{"formula": "ZrTc₄Ge₂", "sg": "C2/m", "xc": "r2SCAN", "magnetization M [μB/atom]": 0.0}
{"formula": "Ni₃Sn", "sg": "Pmmn", "xc": "r2SCAN", "magnetization M [μB/atom]": 0.0}
{"formula": "ordered Na₄MgIn₂Sn₀.₅Ge₀.₅Te₀.₅Se₂S₅.₅", "sg": "P1", "xc": "r2SCAN", "magnetization M [μB/atom]": 0.0}
{"formula": "Sc₃InO₂", "sg": "Pmmn", "xc": "r2SCAN", "magnetization M [μB/atom]": 0.0}
{"formula": "MnIn16GeAs6Se36", "sg": "P1", "xc": "r2SCAN+rVV10", "remark": "the magnetic order is undecided", "magnetization M [μB/atom]": 0.1}
{"formula": "hexagonal ZrP", "sg": "P63/mmc", "xc": "r2SCAN", "magnetization M [μB/atom]": 0.0}
{"formula": "TlLuO₂", "sg": "R3̄m", "xc": "r2SCAN", "magnetization M [μB/atom]": 0.0}
{"formula": "KPt₄CdSi₂", "sg": "I4̄2m", "xc": "r2SCAN", "magnetization M [μB/atom]": 0.0}
{"formula": "Cu₂Ta₄O₁₁", "sg": "P1̄", "xc": "r2SCAN", "magnetization M [μB/atom]": 0.0}
{"formula": "Sr₂₃AgZr₄O₃₂", "sg": "Cmmm", "xc": "PBE0", "remark": "the magnetic order is undecided", "magnetization M [μB/atom]": 0.0}
{"formula": "La₁₂Ru₃₆Si₂₃B", "sg": "P6̄m2", "xc": "r2SCAN", "magnetization M [μB/atom]": 0.0}
{"formula": "TiWO₅", "sg": "C2", "xc": "r2SCAN+U", "magnetization M [μB/atom]": 0.0}
{"formula": "Sc₆Hf₄C₈Sb", "sg": "P2/m", "xc": "r2SCAN", "magnetization M [μB/atom]": 0.0}
{"formula": "Os2Si", "sg": "P-3m1", "xc": "r2SCAN+rVV10", "magnetization M [μB/atom]": 0.0}
{"formula": "Bi₂Cr₄O₁₅", "sg": "C2", "xc": "r2SCAN+rVV10", "magnetization M [μB/atom]": 0.0}
{"formula": "MgPdTeO6", "sg": "P312", "xc": "HSE06", "magnetization M [μB/atom]": 0.0}
{"formula": "La₂GaN₃", "sg": "C2/c", "xc": "r2SCAN+rVV10", "magnetization M [μB/atom]": 0.0}
{"formula": "Li2Ti4N5", "sg": "P-3m1", "xc": "r2SCAN", "magnetization M [μB/atom]": 0.0}
{"formula": "Zr₂Be₁₅Al₂", "sg": "R3̄m", "xc": "r2SCAN", "magnetization M [μB/atom]": 0.0}
{"formula": "Mg₂ZnO₃", "sg": "P3̄m1", "xc": "r2SCAN", "magnetization M [μB/atom]": 0.0}
{"formula": "Sr₅La₂Pd₁₇", "sg": "Cmm2", "xc": "r2SCAN", "magnetization M [μB/atom]": 0.0}
{"formula": "RePd₂", "sg": "P3̄m1", "xc": "r2SCAN+rVV10", "magnetization M [μB/atom]": 0.0}
{"formula": "Ta₂WC₃", "sg": "P3̄m1", "xc": "r2SCAN", "magnetization M [μB/atom]": 0.0}
{"formula": "K₁₂OS₅", "sg": "P6̄2m", "xc": "r2SCAN+rVV10", "magnetization M [μB/atom]": 0.0}